First-principles data

Q: What does MACE-MPA-0 (machine-learned potential) give for NiPtCo2 (Pmma) (remark: without LO-TO splitting)?
A: The top optical phonon is 231 cm-1.

Task: estimate the SCAN result for MoWP2Sb2 (Cm) (+2.4% equibiaxial strain in (001), other strain components zero).
Answer: density of states within about 0.2 eV of the Fermi level 0.210 states/eV per atom

Task: estimate the GLLB-SC result for arsenious sulfide (P-1) (uniaxially strained by +1.5% along [010], zero transverse strain).
Answer: calculated band gap 3.23 eV
Experiment gives unstrained As2S3 (amorphous) an optical gap of 2.35 eV.

Q: What does revTPSS give for Mg2LaAs2 (P-3m1) (+4.5% biaxial strain in the (0001) plane)?
A: The calculated band gap is 0.00 eV.

Task: estimate the r²SCAN result for Co2HfSi2 (I4/mmm) (+2% uniaxial strain along [110]).
Answer: density of states within about 0.2 eV of the Fermi level 0.480 states/eV per atom, energy relative to the unstrained cell 5.230 meV/atom and uniaxial stress, positive in tension 6.049 GPa

Q: What does DD-PBE0 give for CdNaF3 (R3c) (-1% [11-20] uniaxial strain)?
A: The calculated smallest direct gap is 8.331 eV and the median energy of the optical transitions is 18.13 eV.

Q: What does rev-vdW-DF2 give for W2VS4Se2 (P3m1) (spins ferromagnetic)?
A: The net moment is 0.09 μB/atom.

Q: What does PBEsol+U give for CuEuTeF (P4/nmm)?
A: The volume is 19.7 Å³/atom.